C(ads) on Mo(110) predosed with C to 8.9 atoms per nm², surface cell area 1.12 nm²; rev-vdW-DF2 (remark: the surface itself rearranges; the layer rearranges into a higher form than its reference, and a lower one may exist; the layer has a lower arrangement that the search missed; may include a further rebuilding of the surface); minimum adsorbate–surface C–Mo distance: 2.02 Å